Simulation summary

Within MS2, a two-dimensional structure of Ta2SiSe2 is found to have an E_vac − EF of 4.88 eV.